With transition-state theory on optB88-vdW//r2SCAN+rVV10, we obtain for the reaction Ru(tmm)(CO)3 → C7H5O3Ru* + H* (by C-H scission; Ru(tmm)(CO)3 = tricarbonyl(trimethylenemethane)ruthenium) at a full inhibitor layer of 2,2,6,6-tetramethyl-3,5-heptanedione (enol) (bound by Hthd → C11H19O2* + ½ H2; 1.9 per nm²) on bare Ru(0001) (1.57 nm² cell, gas at 10 Pa) (remark: not checked against measurements; an unconfirmed saddle; the inhibitors move aside, over an unknown barrier; the top may be a constrained point on the way into the layer; with estimated vibrations) an Arrhenius activation energy at 250 °C, relative to the adsorbed state of 2.34 eV, a log10 k_fwd (k_fwd in s⁻¹, adsorbed reactant) at 250 °C of -10.1, a log10 of the back-reaction rate constant in s⁻¹ at 250 °C of 7.0 and a log10 of the reaction probability per impingement at T = 250 °C of -21.6.
With transition-state theory on HSE06-D3(BJ)//r2SCAN+rVV10, we obtain for the reaction O-H* + MoOCl4 → O-MoOCl3* + HCl on SiO2(101) (α-cristobalite, 4.9 single SiOH/nm²) (1.63 nm² cell, gas at 10 Pa) (remark: r2SCAN+rVV10 missed its lab check on sticking probabilities; a lower path may exist) an Arrhenius activation energy at 250 °C, relative to the adsorbed state of 0.67 eV, a log10 k_fwd (k_fwd in s⁻¹, adsorbed reactant) at 250 °C of 6.5, a log10 of the back-reaction rate constant in s⁻¹ at 250 °C of 7.3 and a log10 of the reaction probability per impingement at T = 250 °C of -2.4.
With transition-state theory on r2SCAN+rVV10, we obtain for the reaction N-H* + HfCl4 → N-HfCl3* + HCl at a full inhibitor layer of benzenethiol (bound by PhSH + NH2* → C6H5S* + NH3; 3.4 per nm²) on non-crystalline Si3N4 with 4.3 surface NH2 and 4.3 surface NH per square nanometer (1.16 nm² cell, gas at 10 Pa) (remark: not checked against measurements; its edge-sharing tetrahedra may be unusually reactive; one patch of a glass that a learned potential made; the slab has a lower form; with estimated vibrations) an Arrhenius activation energy at 250 °C, relative to the adsorbed state of 1.65 eV, a lg(A/s⁻¹) for the forward reaction of the adsorbed reactant, T = 250 °C of 10.8, a log10 k_fwd (k_fwd in s⁻¹, adsorbed reactant) at 250 °C of -5.2, a log10 of the back-reaction rate constant in s⁻¹ at 250 °C of 12.4 and a log10 of the reaction probability per impingement at T = 250 °C of -18.3.
Calculations on the reaction O-H* + HfCpCl3 → O-HfCl3* + CpH (HfCpCl3 = trichloro(cyclopentadienyl)hafnium) at a full inhibitor layer of bis(dimethylamino)dimethylsilane (bound by SiMe2(NMe2)2 + H* → SiC4H12N* + C2H7N; 1.7 per nm²), less one molecule per cell, on amorphous HfO2 with 6.7 OH per nm² (1.19 nm² cell, gas at 10 Pa) with transition-state theory on ωB97M-V//r2SCAN+rVV10 (remark: not checked against measurements; a higher saddle may lie on the way; an unconfirmed saddle; one patch of a glass that a learned potential made; other bonds change too; with estimated vibrations) yield an Arrhenius activation energy at 250 °C, relative to the adsorbed state of 0.38 eV, a log10 k_fwd (k_fwd in s⁻¹, adsorbed reactant) at 250 °C of 9.4 and a log10 of the reaction probability per impingement at T = 250 °C of 0.0.
Calculations on the reaction SiMe3Cl → C3H8ClSi* + H* (by C-H scission; SiMe3Cl = chlorotrimethylsilane) on clean (110) surface of tungsten (1.13 nm² cell, gas at 10 Pa) with transition-state theory on optB88-vdW//r2SCAN+rVV10 (remark: r2SCAN+rVV10 missed its lab check on sticking probabilities; with estimated vibrations) yield an Arrhenius activation energy at 250 °C, relative to the adsorbed state of 0.54 eV, a log10 k_fwd (k_fwd in s⁻¹, adsorbed reactant) at 250 °C of 7.0, a log10 of the back-reaction rate constant in s⁻¹ at 250 °C of 2.8 and a log10 of the reaction probability per impingement at T = 250 °C of -2.7.
With transition-state theory on r2SCAN+rVV10, we obtain for the reaction [C4H9O3P]H* + MoCl5 → [C4H9O3P]MoCl4* + HCl at a full inhibitor layer of butylphosphonic acid (bound by BuPO3H2 + OH* → PC4H10O3* + H2O; 5.4 per nm²), less one molecule per cell, on amorphous Al2O3 with 7.2 OH/nm² (1.11 nm² cell, gas at 10 Pa) (remark: not checked against measurements; from a constrained structure, not a true saddle; one patch of a glass that a learned potential made; the reference layer relaxed to a lower form; the slab has a lower form; the true top may be higher; with estimated vibrations) an Arrhenius activation energy at 400 °C, relative to the adsorbed state of 0.73 eV, a lg(A/s⁻¹) for the forward reaction of the adsorbed reactant, T = 400 °C of 13.2, a log10 k_fwd (k_fwd in s⁻¹, adsorbed reactant) at 400 °C of 7.7 and a log10 of the reaction probability per impingement at T = 400 °C of -1.1.
Calculations on the reaction RuCp2 → C10H9Ru* + H* (by C-H scission; RuCp2 = bis(cyclopentadienyl)ruthenium) on clean (110) surface of molybdenum (1.12 nm² cell, gas at 10 Pa) with transition-state theory on rev-vdW-DF2//r2SCAN+rVV10 (remark: this method missed its lab check on sticking probabilities; crowded by its periodic images; the adsorbed molecule has a nearly broken bond) yield an Arrhenius activation energy at 250 °C, relative to the adsorbed state of 0.53 eV and a log10 k_fwd (k_fwd in s⁻¹, adsorbed reactant) at 250 °C of 7.3.
With transition-state theory on optB88-vdW//r2SCAN+rVV10, we obtain for the reaction BuSH → SBu* + H* (by S-H scission, on the surface's metal atoms; BuSH = butanethiol) on bare TiN(100) (1.16 nm² cell, gas at 10 Pa) (remark: r2SCAN+rVV10 missed its lab check on sticking probabilities; a structure isn't fully relaxed) an Arrhenius activation energy at 250 °C, relative to the adsorbed state of 0.59 eV, a log10 k_fwd (k_fwd in s⁻¹, adsorbed reactant) at 250 °C of 7.7, a log10 of the back-reaction rate constant in s⁻¹ at 250 °C of 5.1 and a log10 of the reaction probability per impingement at T = 250 °C of -0.6.
Calculations on the reaction Mo(CO)6 → Mo(CO)5* + CO on Si(100)-2×1 fully covered by H–Si–Si–OH dimers with the same orientation along the row (1.18 nm² cell, gas at 10 Pa) with transition-state theory on rev-vdW-DF2//r2SCAN+rVV10 (remark: this method missed its lab check on sticking probabilities) yield an Arrhenius activation energy at 250 °C, relative to the adsorbed state of 1.27 eV, a log10 k_fwd (k_fwd in s⁻¹, adsorbed reactant) at 250 °C of 0.6, a log10 of the back-reaction rate constant in s⁻¹ at 250 °C of 8.8 and a log10 of the reaction probability per impingement at T = 250 °C of -13.6.